gamma-N₄Si₃ [#227], ε_[110] = +1.6%, uniaxial by GFN1-xTB (tight binding) => computed band gap 4.30 eV [lab value: unstrained N4Si3 (γ, spinel, Fd-3m): band gap = 5.05 eV]
LiNO3 [R-3c], +1% uniaxial strain along [1-100] by SCAN => mean electron mass 4.06 electron masses
AuLaO₈SSe [#156] by evGW@r²SCAN => computed band gap 5.08 eV
Cd₂HgMgS₄ [#121], ε_[100] = +0.8%, uniaxial by vdW-DF3-opt2 => volume 24.8 Å³ per atom
Co₂Ir₉Rh [#123] by MACE-MPA-0 (machine-learned potential) => volume 13.9 Å³ per atom
ordered HfS₁.₂Te₀.₈ [#156], under biaxial strain of +2.25% in the (0001) plane by rev-vdW-DF2 => density of states within about 0.4 eV of the Fermi level 0.264 states/eV per atom, energy relative to the unstrained cell 8.631 meV/atom, mean in-plane stress, positive in tension 2.547 GPa
KNp₂Te₆ [#71], under biaxial strain of +3% in the (001) plane by WC => density of states within about 0.2 eV of the Fermi level 2.055 states/eV per atom, spin polarisation near the Fermi level 91.31 %
BiHgNaSr [#216], (001)-plane biaxial strain: -4.5%, cell clamped out of plane by HSE03 => computed smallest direct gap 0.446 eV
BaIrO₆Ta [#149] by GGA-PBEsol => volume 15.4 Å³ per atom
RuW [#221] by r²SCAN => density of states within about 0.2 eV of the Fermi level 1.095 states/eV per atom, mean Fermi velocity 4.969 10⁵ m/s, spin polarisation near the Fermi level 30.89 %, largest spin moment on one atom 0.769 μB
ZrTiSe4 [C2] by r²SCAN+D3(BJ) => mean distance from the Zr site to its 6 nearest neighbours 2.667 Å
BiSbTe₃ [#160] by PET-OMAD-S (machine-learned potential) => volume 31.2 Å³ per atom